With r2SCAN+U, we obtain for CaCu<sub>3</sub>V<sub>4</sub>O<sub>12</sub> (R-3, rhombohedral) a minimum V–O interatomic distance of 1.87 angstrom, a minimum Cu–O interatomic distance of 1.95 angstrom and a minimum Ca–O interatomic distance of 2.55 angstrom.
Calculations on K<sub>2</sub>Cd<sub>3</sub>Cl<sub>8</sub> (C2/m, monoclinic) with r2SCAN+rVV10 yield an average volume per atom of 28 A^3/atom.
Calculations on RaGdB<sub>12</sub> (P4/mmm, tetragonal) with r2SCAN yield a Drude plasma frequency of 3.26 eV, an RMS Fermi velocity of 7.14 ×10⁵ m/s, an electrical resistivity times electron MFP of 34.2 ×10⁻¹⁶ Ω m², a minimum plasma frequency of 2.40 eV, a maximum plasma frequency of 3.62 eV and a figure of merit ρλ along the optimal transport axis of 27.8 ×10⁻¹⁶ Ω m².
Calculations on ThCr2Si2-type SmIr<sub>2</sub>Si<sub>2</sub> with r2SCAN yield an unscreened Drude plasma energy of 4.44 eV, a minimum unscreened ħω_p over polarizations of 3.81 eV, a lowest plasmon energy of 17.23 eV, a solar absorptance of an opaque sample of 47 %, a fraction of daylight transmitted by a 10-nm-thick film of 33 % and a spectral width of the hyperbolic regime of 0.00 eV.
With r2SCAN, we obtain for Fe<sub>2</sub>RhPd<sub>9</sub> (P4/mmm, tetragonal) a local magnetic moment on Fe of 3.57 Bohr magnetons and a local magnetic moment on Rh of 1.04 Bohr magnetons.
Calculations on C<sub>8</sub>H<sub>15</sub>Cl<sub>3</sub>N<sub>2</sub>O<sub>4</sub> (P2<sub>1</sub>, monoclinic) with r2SCAN+rVV10 yield an electron effective mass along the b axis of 5.1 mₑ and an electron effective mass along a of 23 mₑ.
With r2SCAN, we obtain for WMo3Fe8 (R3m) a theoretical band gap of 0.0 eV.
Calculations on Cs<sub>2</sub>LiRhH<sub>6</sub> (P-3m1, trigonal) with r2SCAN shifted to the HSE06 gap yield a real part of the refractive index at 589 nm with the electric field perpendicular to c of 1.83 and a RI at 589 nm (along c) of 1.86.
With r2SCAN, we obtain for SrRuGa<sub>2</sub> (R-3m, rhombohedral) an Im ε<sub>inter</sub> at ħω = 0.5 eV of 30, an Im ε<sub>inter</sub> at ħω = 0.75 eV of 36, an Im ε<sub>inter</sub> at ħω = 1 eV of 32, an Im ε<sub>inter</sub> at ħω = 1.25 eV of 29, an Im ε<sub>inter</sub> at ħω = 1.5 eV of 27 and an Im ε<sub>inter</sub> at ħω = 2 eV of 12.
With r2SCAN, we obtain for Cu<sub>2</sub>Au<sub>5</sub>Zn (I4/mmm, tetragonal) an unscreened Drude plasma energy of 7.69 eV, a minimum unscreened ħω_p over polarizations of 7.60 eV, a localized surface plasmon resonance quality factor −ε<sub>1</sub>/ε<sub>2</sub> at 633 nm of 2.0, a solar absorptance of an opaque sample of 22 %, a fraction of daylight transmitted by a 10-nm-thick film of 45 % and a spectral width of the hyperbolic regime of 0.00 eV.
Calculations on Sc<sub>3</sub>As<sub>2</sub>P (P-3m1, trigonal) with r2SCAN yield an Im ε<sub>inter</sub> at ħω = 0.5 eV of 3.3, an Im ε<sub>inter</sub> at ħω = 0.75 eV of 0.59, an Im ε<sub>inter</sub> at ħω = 1 eV of 4.7, an Im ε<sub>inter</sub> at ħω = 1.25 eV of 16, an Im ε<sub>inter</sub> at ħω = 1.5 eV of 16 and an Im ε<sub>inter</sub> at ħω = 2 eV of 13.
Calculations on MgHf3Ru4 (P4/mmm) with r2SCAN yield a Drude plasma frequency of 5.17 eV, an RMS Fermi velocity of 6.46 ×10⁵ m/s, an electrical resistivity times electron MFP of 12.5 ×10⁻¹⁶ Ω m², a minimum plasma frequency of 5.07 eV, a maximum plasma frequency of 5.35 eV and a figure of merit ρλ along the optimal transport axis of 11.0 ×10⁻¹⁶ Ω m².